Computed values

compound & symmetry & functional & remark & result \\
\hline
rock salt vanadium(III) nitride & Fm$\bar{3}$m, cubic & TPSS & without LO-TO splitting & highest optical phonon frequency at Γ 417 cm^-1 \\
CsPdFeF5 & Imma & PBE+U & - & unit-cell parameter a 6.829 Å; unit-cell edge length b 7.626 Å; cell length c 10.89 Å \\